Simulation summary

LAK on r2SCAN geometries run on amorphous In-Ga-Zn oxide (In:Ga:Zn = 3:2:1), O atom (bonded to 3 In and 1 Zn; 2.97 Å from the defect) at an O vacancy (charge 0; the missing O was bonded to 2 In, 1 Ga and 1 Zn; nearest metals Ga at 1.5 Å, In at 2.1 Å, In at 2.6 Å, Zn at 2.9 Å and Zn at 3.0 Å) (remark: such values missed their lab check; a learned potential made the glass) finished: electric quadrupole coupling constant C_Q of the O-17 nucleus = -3.46 MHz
PW6B95-D3(BJ)//ωB97X-D3(BJ) run on the product complex of the gas-phase ligand exchange Ti(CH3CH(CH3)O)4 + Al(CH3)3 → Ti(CH3CH(CH3)O)3(CH3) + Al(CH3CH(CH3)O)(CH3)2, singlet (remark: not checked against measurements) finished: relative enthalpy ΔH at 298 K (isolated reactants taken as zero) = -172.6 kJ/mol
PBEsol + Landauer transport run on symmetric Σ5 [001] tilt grain boundary on the (210) plane of CsCl-type RuAl containing Cl in place of Al, solute coverage of 2.51 nm⁻² (remark: the same calculation in r2SCAN missed its lab check on pure metals' clean boundaries; may not be converged) finished: solute contribution to the specific grain boundary resistance = 0.040 fΩ m², Sharvin-corrected specific resistance = 1.74 fΩ m², mean electron reflectivity = 70.0 %, ballistic Landauer conductance per unit area = 0.4027 ×10¹⁵ S/m²
HSE06 run on BiSbTe₃ in No. 10, point defect W_{Bi}, chemically ordered alloy finished: minimum W–Te interatomic distance in charge state +2 = 2.72 Å, displacement of W from the lattice site in charge state +2 = 0.26 Å, minimum W–Te interatomic distance in charge state +1 = 2.75 Å, displacement of W from the lattice site in charge state +1 = 0.24 Å, minimum W–Te interatomic distance in charge state 0 = 2.80 Å, displacement of W from the lattice site in charge state 0 = 0.26 Å
HSE06 run on fluorite CaF₂, point defect Na_{Ca}, spin-polarized, total moment 2 μB at charge state +1 and 1 μB at charge state 0 finished: charge-state transition level (1+/0) referenced to the VBM = 0.69 eV, charge-state transition level (1+/0) under the CBM = 8.75 eV
transition-state theory on r2SCAN+rVV10 run on otherwise clean AlAs(110), reaction C2H5* + H* → C2H6(g) (recombinative desorption) at two top atoms that face each other across a trough (Al-C2H5 and As-H), 1.36 nm² cell (remark: this method missed its lab check on barriers) finished: log10 of k in 1/s for the activated step at a temperature of 400 °C = 5.9, log10 of k in 1/s for the activated step at a temperature of 550 °C = 7.1, log10 of k in 1/s for the activated step at a temperature of 700 °C = 7.9
LAK with a full core hole on r2SCAN geometries run on non-crystalline In–Ga–Zn oxide with [In]:[Ga]:[Zn] = 10:1:1, O atom (neighbours In at 2.11 Å (which has 5 O), In at 2.15 Å (6 O), In at 2.23 Å (4 O), In at 2.38 Å (6 O); 1.89 Å from the defect) at an O vacancy (charge 0; the missing O was bonded to 3 In; nearest metals In at 2.1 Å, In at 2.2 Å, In at 2.8 Å, In at 3.6 Å and In at 3.6 Å) (remark: such values missed their lab check; a learned potential made the glass; it may ionize in a larger cell; includes a lasting rearrangement of the glass) finished: ΔE_onset (O K-edge XAS, relative to the same atom without the defect) = -0.52 eV, O K-edge absorption centroid shift relative to the same atom without the defect = -0.04 eV
HSE06 run on A-La₂O₃, point defect Fe_{La}, spin-polarized, total moment 6 μB at charge state +1 and 5 μB at charge state 0 (remark: the host also self-traps holes; such energies were too low in their lab check) finished: E_abs for hole photoemission to the valence band from q = +1 (vertical) = 1.84 eV
harmonic transition-state theory on RPBE//rev-vdW-DF2 run on loss of SiH₃ from adsorbed Si₃H₈, giving SiH₃SiH₂* and SiH₃*, on Si-terminated TaSi₂(10-12) already carrying 7.9 CH₃ per nm², periodic surface cell of 1.53 square nanometres (remark: the layer has a lower arrangement that the search missed; the surface itself rearranges; counts from the reactant's rearranged layer; the top may be too high, as its layer is in a higher form than the reactant's; any barrier to entering the layer is left out; further bonds break past the saddle) finished: log10 of the reactive sticking probability at 300 °C, assuming no blocking by the layer = -28.6
DD-RSH-CAM run on MgZn7Se8 in F-43m, Ir on Mg's site, an ordered alloy (remark: spin-orbit coupling matters here, and is left out; less sure for a partly filled d or f shell) finished: charge-state transition level (2+/1+) referenced to the VBM = 0.37 eV, charge-state transition level (2+/1+) under the CBM = 2.83 eV, charge-state transition level (1+/0) referenced to the VBM = 0.90 eV, charge-state transition level (1+/0) under the CBM = 2.30 eV, charge-state transition level (0/1-) referenced to the VBM = 2.76 eV, charge-state transition level (0/1-) under the CBM = 0.44 eV
r2SCAN run on an extra Rh atom in amorphous SiBCN with 8% H, charge 0, mean over cells' lowest sites (remark: not checked against measurements; the glass is a bond-switching model; the guest binds to a flaw of the glass in some cells; the glass settled further in some cells; charge or spin leaves the guest in some cells) finished: solution energy with respect to elemental bulk Rh = 0.47 eV, solution energy with a gas-phase Rh atom as reference = -4.94 eV
LDA on r2SCAN+rVV10 geometries run on slab of Pca2_1 Hf₀.₅Zr₀.₅O₂(111) in contact on both sides with the (111) surface of short-circuited rhodium electrodes, 6 cation planes thick, ordered alloy, fcc Rh strained to fit the film, abrupt single-domain model, polarization counted from cubic fluorite, with 1 O removed for each outermost cation at its top interface, polarized away from the top interface (remark: not checked against measurements; includes any change in the interface's reconstruction) finished: uncorrected ΔE_red (stoichiometric → reduced interface, vs. O₂ at 0 K) = 3.79 eV per O removed
PBEsol on rescaled r2SCAN geometries run on MoSi₂ in No. 139, freestanding (110) thin film (t = 2.94 nm), 13 layers of atoms, upper face decorated with ordered oxygen adatoms (5.6 nm⁻²), J ∥ [1-1-1], T = 300 K (remark: not checked against measurements) finished: ballistic electrical conductance per unit width with a rigid -0.2 eV shift of the Fermi level = 6.51 G₀/nm, ballistic electrical conductance per unit width with a rigid -0.1 eV shift of the Fermi level = 6.52 G₀/nm, ballistic electrical conductance per unit width with a rigid +0.1 eV shift of the Fermi level = 9.65 G₀/nm, ballistic electrical conductance per unit width with a rigid +0.2 eV shift of the Fermi level = 10.0 G₀/nm
RPBE run on W occupying a Si site at the coincidence-site-lattice Σ5 (310)[001] symmetric tilt boundary in fluorite NiSi₂, 0.92 nm² per solute atom (remark: not checked against measurements; the solute relaxes over 1 Å off that site) finished: segregation energy from its most stable form, off the lattice sites beside an empty Si site, in bulk NiSi2 (negative if bound) (most stable site) = -0.79 eV
r2SCAN run on bixbyite In₂O₃, point defect Ir_{In}, indium site having 6 oxygen neighbours, mean distance 2.18 Å, excess of spin-up over spin-down worth 3 μB at charge +3 and 2 μB at charge +2 (remark: one charge would lose its carrier to a band; such barriers missed their lab check, and real ones can be far lower) finished: Marcus barrier for electron capture in charge state +3 = 0.65 eV
HSE06 on r2SCAN geometries run on amorphous In-Zn-O with In:Zn = 1:5, Zn atom (neighbours O at 1.87 and 1.98 Å; H at 1.75 Å; nearest metal Zn at 2.47 Å; 1.65 Å from the defect) at an O vacancy holding one H (charge 0; as H on metal; the missing O was bonded to 1 In and 3 Zn; nearest metals Zn at 1.7 Å, Zn at 2.0 Å, Zn at 2.2 Å, In at 2.7 Å and Zn at 3.2 Å) (remark: a learned potential made the glass) finished: s contribution to the local spin moment in the PAW sphere = 0.032 electrons, p-orbital spin population in the atom's PAW sphere = 0.060 electrons, net spin of d character in the atom's projector augmented-wave sphere = 0.016 electrons
B2GP-PLYP-D3(BJ)//ωB97X-D3(BJ) run on the gas-phase ion-pair formation e⁻ + Y(iPr)Cl2 → YCl2⁻ + iPr⁺ + e⁻ (remark: not checked against measurements) finished: 0 K thermochemical limit for the reaction = 8.36 eV
r2SCAN run on non-crystalline In–Ga–Zn oxide with [In]:[Ga]:[Zn] = 1:4:1, O atom (bonded to 2 In and 1 Ga; to 2 In, 1 Ga and 1 Zn without the defect; 2.51 Å from the defect) at an O vacancy (charge +2; the missing O was bonded to 1 In and 3 Ga; nearest metals Ga at 2.1 Å, Ga at 2.2 Å, Ga at 2.3 Å, In at 2.5 Å and Ga at 3.1 Å) (remark: not checked against measurements; a learned potential made the glass; includes a lasting rearrangement of the glass; without the cell's charged background, about 0.2 eV higher per unit of positive charge; with the core hole its sign may differ) finished: O 1s BE shift (initial state only) vs. mean O BE of the defect-free film = 0.62 eV, change in the atom's initial-state O 1s binding energy on introducing the defect = 0.27 eV
transition-state theory on r2SCAN+rVV10 run on x = 1.5 composition of a-SiOₓ modeled by Si₄₄O₆₆, reaction Si-O + NH3 → Si-NH2 + H-O of one molecule with one Si-O bond, one typical site, bond length 1.62 Å, attacked Si bound to 3 O and 1 Si, leaving O bound to 2 Si with a bond angle of 150° (remark: not checked against measurements; the glass is a bond-switching model; may be several orders of magnitude too high; no tunnelling or back reaction) finished: base-10 logarithm of the unimolecular rate constant in s⁻¹ for reaction of the pre-reactive complex at 25 °C = -29.2, common logarithm of the rate per bond in s⁻¹ at sorption equilibrium with 1 bar of gas at 25 °C = -29.2
r2SCAN run on InGaZnO₄ in No. 10, Mg_{Zn}-Vac_{In} pair, ordered cation arrangement, at the In site with 6 O nearest neighbours, mean distance 2.19 Å, net magnetization 1 μB in charge state -2 and 0 μB in charge state -3 (remark: the same atoms are lower as another defect; the pair isn't bound at some charges; this method missed its lab check) finished: charge-state transition level (2-/3-) referenced to the VBM = 0.66 eV, charge-state transition level (2-/3-) under the CBM = 1.13 eV
binary-encounter-Bethe (BEB) theory on G0W0 levels//ωB97X-D3(BJ) run on gaseous AlH3, name: aluminium trihydride (remark: not checked against measurements) finished: electron energy E_max at peak ionization cross section = 54 eV
RPBE at r2SCAN's lattice run on GaAs, Mg_{Ga}-Liᵢ pair, charge 0, C2v symmetry, local vibrational mode: the highest of 6, shared by the defect's Mg and Li finished: harmonic wavenumber for a supercell of 64 lattice sites with single-k-point sampling = 397 1/cm
rev-vdW-DF2 run on the reaction Rh(CH3)(PF3)2* + H* → Rh(PF3)2* + CH4* on Rh(100) (remark: this method puts whole depositions too far uphill; a bond is so stretched that an adsorbate may be little more than its pieces; a ligand is bound by another atom than usual) finished: reaction energy at infinite separation of the adsorbed species = 0.03 eV
PBEsol run on single Fe adatom at a square-microfacet (A-type) step on the Ir(111) surface (remark: the same calculation in r2SCAN+rVV10 missed its lab check on barriers) finished: hopping activation energy on the upper side of the step, on the terrace = 0.285 eV, Ed for hopping along the lower side of the step edge = 0.881 eV, E_hop for descent over the step (from the upper edge) = 0.475 eV, ΔEES for the hopping mechanism, ETS(descent) − ETS(terrace) = 0.166 eV, downhill exchange barrier at the step, from the upper edge = 0.928 eV, additional step-edge barrier for exchange descent, taken as descent saddle energy minus terrace saddle energy = 0.619 eV
r2SCAN-D4/SMD//B3LYP-D4 run on Si–N bond-breaking reaction of Si(NH₂)F₂-NHSiH₃ (a cluster representing silicon nitride) with F⁻ and NH₄⁺ in water, microsolvated by 3 additional H2O, c(preassociated etchant) = 1 mol/L, associative path (remark: this method missed its lab check; the change with temperature is unreliable; probably overstates the barrier, as another protonated group would leave first; ωB97M-V's Si-N barriers are far below those from measured etch rates) finished: common logarithm of the transition-state theory (TST) rate per bond per second with 1 molar pre-associated etchant at 80 °C = 7.7
r2SCAN+rVV10 run on hydroxylated monoclinic ZrO2(-111), with 4.5 bridging OH per nm², surface Zr atom (bonded to 6 O, and to C of the adsorbate; 1.2 Å below the adsorbate-free surface's top heavy atom) beside intact adsorbed 1,3-dimethylimidazol-2-ylidene, coverage 0.75 per nm² (remark: a bond of the surface opens) finished: distance from Zr to its nearest bonded O neighbour = 2.08 Å, distance from Zr to its farthest bonded O neighbor = 2.25 Å, Zr–C bond length to the adsorbate = 2.49 Å
LDA run on wurtzite ZnS with Mg on 41.7% of the cation sites, stress-free, one quasi-random Zn28Mg20S48 cell, single domain (remark: not checked against measurements) finished: elastic tensor component C11 = 112 GPa, elastic tensor component C12 = 60 GPa, elastic tensor component C13 = 50 GPa, elastic tensor component C33 = 124 GPa, elastic tensor component C44 = 23 GPa
CCSD(T)//ωB97X-D3(BJ) run on gas-phase dissociative ionization e⁻ + CrCp(NH2) → Cr(NH2)⁺ + Cp + 2 e⁻ (remark: not checked against measurements) finished: 0 K thermochemical limit for the reaction = 10.73 eV
TASK on r2SCAN geometries run on In₂O₃ in the Ia-3 structure with 3.12% substitution of In by Ce (9.5×10²⁰ cm⁻³), charge-neutral periodic doping, site bonded to 6 oxygen atoms, cell fixed to the undoped r2SCAN lattice, dopant site symmetry 2, no spin-orbit interaction (remark: not checked against measurements; another form is close in energy, and other methods may prefer it; one dopant per cell can't show mixed charge states; dopant states pin the Fermi level, so the carrier count is an estimate) finished: free electrons per dopant = 0.34
rev-vdW-DF2 run on Al(CH3CH(CH2)CH3)2(Me-amd) adsorbed on Al/Cu-terminated η2-CuAl(001) (axes b < c < a), Me-amd: N,N'-dimethylacetamidinate (remark: this method missed its lab check; some starts fell apart, so it may be short-lived) finished: energy of adsorption (negative = exothermic) = -2.01 eV, formation energy taking Al(s), CH₄(g), NH₃(g) and H₂(g) as the reference states = 6.43 eV
HSE06 on r2SCAN geometries run on amorphous In-Zn-O with In:Zn = 5:1, O atom (bonded to 4 In; 3.35 Å from the defect) at interstitial H (charge -1; as H on metal; nearest metals In at 1.9 Å, In at 1.9 Å, In at 3.2 Å, In at 3.2 Å and In at 3.5 Å) (remark: such values missed their lab check; a learned potential made the glass; usually not the lowest form at this charge; includes a lasting rearrangement of the glass) finished: electric quadrupole coupling constant C_Q of the O-17 nucleus = 4.41 MHz
r2SCAN+rVV10 run on 4-layer GaS slab stacked AbbA BaaB AbbA BaaB from bottom to top, stacking listed bottom to top, anions in uppercase (remark: not checked against measurements) finished: site-averaged electrostatic potential difference φ_2 − φ_1 (layers indexed bottom to top) = 6.9 mV, 2D electron density gained by layer 2 from layer 1 beneath it = -0.03 ×10¹² cm⁻², site-averaged electrostatic potential difference φ_3 − φ_2 (layers indexed bottom to top) = 0.0 mV, 2D electron density gained by layer 3 from layer 2 beneath it = 0.00 ×10¹² cm⁻², site-averaged electrostatic potential difference φ_4 − φ_3 (layers indexed bottom to top) = -6.9 mV, 2D electron density gained by layer 4 from layer 3 beneath it = 0.03 ×10¹² cm⁻²